Calculated properties

tetragonal AlPt₆Ge (space group #121); DFT-PBEsol; ΔE_f: -0.53 eV atom⁻¹
AgCu6Ge (space group P-6m2); DFT-PBEsol; intrinsic resistivity at 300 K: 8.4 μΩ cm
WTi2SiC4 (space group P3m1); PET-OMat-S (machine-learned potential) (remark: without LO-TO splitting); top zone-centre optical mode: 772 1/cm
tetragonal CdCaK₂Sb₂ (space group #115), -1.2% uniaxial deformation along [100]; DFT-HSE06; calculated minimum direct band gap: 1.266 eV; strain energy: 0.680 meV atom⁻¹; uniaxial normal stress (compression negative): -0.521 GPa
tetragonal Pd₂BaP₂ (space group #123); DFT (LDA); ΔE_f: -0.85 eV atom⁻¹
tetragonal GaZn₃ (space group #139); DFT-r2SCAN; product of resistivity and electron mean free path in the ab plane: 5.952 10⁻¹⁶ Ω m²; ρλ along the c-axis: 6.212 10⁻¹⁶ Ω m²
tetragonal AuTa (space group #129), +2.4% uniaxial deformation along [100]; EAM (force field); strain energy: 2.822 meV atom⁻¹; uniaxial normal stress (compression negative): 1.877 GPa
cubic ZnRh₂Ti (space group #225); DFT-r2SCAN; electron-phonon coupling parameter: 0.067; electron mean free path (EMFP) at 300 K: 37.33 nm